Calculated properties

Q: What does ωB97X-D3(BJ) give for gaseous MoCl4(NEt2)⁻ (triplet, anion of: tetrachloro(diethylamido)molybdenum)?
A: The zero-point energy E_ZP is 3.961 eV.